First-principles data

compound, symmetry, functional, bulk elastic modulus [GPa]
Pb2Cd2S3Se, R-3m, PBEsol, 69